Within GGA-PBEsol, CaPtPb2O6 (Cmmm) (at 2.5 GPa) (remark: without LO-TO splitting) is found to have a highest optical phonon frequency at Γ of 617 cm⁻¹.